Calculated properties

Sr2Ca2La4In7Sn [R-3m], far pair by r2SCAN → electronic density of states near the Fermi level (within about 0.4 eV) 0.588 states/eV per atom, pair interaction energy (negative = attractive) -0.048 eV
indium gallium aluminum nitride (InGaAlN3) [P63mc], neutral antisite indium on the aluminum sublattice, cell size N_atoms = 48 by HSE12 → calculated maximum gap around the Fermi energy 2.441 eV, calculated E_gap (HOMO-LUMO) 2.441 eV
AlPS4 [C2/m], neutral P interstitial, 48-atom cell by PBEsol+D3(BJ) (remark: doubtful: the result may have an error that comes from the set-up or the analysis) → largest atomic spin magnetic moment 0.197 μB
KFeSSe [P2], neutral Fe vacancy (site 1 of 2), 32-atom cell by PBEsol (remark: doubtful: it relaxed to a cell whose proportions differ from the given one's by over 8%) → net spin magnetisation per cell 2 μB, largest atomic spin magnetic moment 2.572 μB
Si6Ge5Sn [Pm] by optPBE-vdW → calculated maximum gap around the Fermi energy 0.344 eV, calculated E_gap (HOMO-LUMO) 0.344 eV
zirconium titanium silicide (Zr2Ti3Si4) [P21/c], gallium on the silicon site (next to 1 Si, 5 Ti and 3 Zr), 1 of 16 replaced by HSE06 → ΔE_sub 1.05 eV
Sn3Ge3S2Te4 [Cm] by PBEsol → cell length a 21.90 Å, cell parameter along the b axis 4.185 Å, c lattice constant 7.379 Å, β angle of the conventional unit cell 109.6 deg
Nb2AlC MAX phase [P63/mmc], Au substituting for Nb, 1 in 16 by BLYP → electronic density of states near the Fermi level (within about 0.4 eV) 0.402 states/eV per atom
intermetallic TiIrZnGa(110) slab [F-43m], 8.6 Å thick film by MS-PBEl (remark: doubtful: it includes the strain energy of another functional's geometry) → surface energy 1.65 J/m^2
barium strontium germanide (BaSrGe3) [Cmcm], (001)-oriented surface, 4.2 Å thick film by rev-vdW-DF2 → electronic density of states near the Fermi level (within about 0.2 eV) 0.652 states/eV per atom
intermetallic Sc2Pt2Ga, thin (100)-oriented layer, roughly 8 angstroms thick, using the ordered phase's crystallographic axes, outermost gallium atoms replaced by indium by HSE06 → workfunction 4.34 eV
stannite Cu2ZnGeS4 [I-42m], Sn substituting for Cu, 1 in 10 by r2SCAN+rVV10 → ΔE_sub 2.83 eV
Cd5OS4 [I-4m2], phosphorus on the sulfur site (site 2 of 2), 1 of 12 replaced by r2SCAN → calculated E_gap (HOMO-LUMO) 0.301 eV
intermetallic CaAg2Zn2(100) slab [I4/mmm], 4.2 Å thick film by r2SCAN+D3(BJ) → workfunction 3.73 eV
Nb2Ni [I4/mcm], Mo substituting for Nb, 1 in 16 by HSE06 → electronic density of states near the Fermi level (within about 0.4 eV) 0.769 states/eV per atom
tungsten molybdenum sulfide (W2MoS6) [P1], nitrogen on the sulfur site (site 5 of 6), 1 of 24 replaced by r2SCAN+D3(BJ) → cell length a 3.163 Å, cell parameter along the b axis 7.124 Å, c lattice constant 7.812 Å, average of the 3 shortest interatomic distances from the doping site 2.006 Å, atomic volume change ΔΩ/Ω0 -1.262 %